When beta-TiAl2O5 [Cmcm] is calculated with HSE06, the formation energy is -3.2 eV per atom. Measurements on it find a formation enthalpy of -629.9 kcal/mol (298 K).

When NaZnP [P63/mmc] is calculated with r2SCAN, the formation energy is -0.6 eV per atom.

We ran r2SCAN+U on brannerite-type MnV2O6 [C2/m] and found that its formation energy is -2.3 eV per atom. In experiments on it, the formation enthalpy is -477.9 kcal/mol, or -2.303 eV/atom (powder, 298.15 K, from the elements, solution calorimetry).

We ran r2SCAN+rVV10 on BiGa2Ba7 [Cmc21] and found that its formation energy is -0.5 eV per atom.

When Be4Li4Sb3As [I-42m] is calculated with r2SCAN, the formation energy is -0.4 eV per atom.

When Rb2LiAgTeS [P2/m] is calculated with HSE06+D3, the formation energy is -1.0 eV per atom.

We ran r2SCAN on Pd4CoB [I4/m] and found that its formation energy is -0.1 eV per atom.

We ran r2SCAN on Ba2Au3Zn [P6/mmm] and found that its formation energy is -0.7 eV per atom.

When PbMgAl2Mo3O11 [P63mc] is calculated with r2SCAN, the formation energy is -2.5 eV per atom.

When Ru2Ti15Ca15O48 [P1] is calculated with r2SCAN, the formation energy is -3.3 eV per atom.

When SnBeP2 [Pna21] is calculated with r2SCAN+rVV10, the formation energy is -0.3 eV per atom.

When MgHf2O5 [Cmcm] is calculated with r2SCAN, the formation energy is -3.6 eV per atom.

When In2Ni2Sr [C2/m] is calculated with r2SCAN, the formation energy is -0.3 eV per atom.

When CdLi2As4O12 [R-3] is calculated with r2SCAN+rVV10, the formation energy is -1.6 eV per atom.

When Pt3NiMo2 [Pmmm] is calculated with r2SCAN, the formation energy is -0.3 eV per atom.

When V2MgO3 [Immm] is calculated with HSE06, the formation energy is -2.6 eV per atom.

When Ni5Zn3Ga2 [C2/m] is calculated with r2SCAN, the formation energy is -0.3 eV per atom.

When Ge24PN31 [R3m] is calculated with r2SCANh, the formation energy is 0.0 eV per atom.

When Al2BeC2 [P-4m2] is calculated with r2SCAN, the formation energy is -0.1 eV per atom.

We ran r2SCAN on NdPrF6 [Pmc21] and found that its formation energy is -4.4 eV per atom.

We ran r2SCAN+rVV10 on NbCrInO7 [R-3] and found that its formation energy is -2.1 eV per atom.

We ran r2SCAN on Ca3Y2GeS4 [Cm] and found that its formation energy is -2.1 eV per atom.

When NaGeP [R3m] is calculated with HSE06+D3, the formation energy is -0.3 eV per atom.

We ran r2SCAN on Cu4La3Si4 [Immm] and found that its formation energy is -0.6 eV per atom.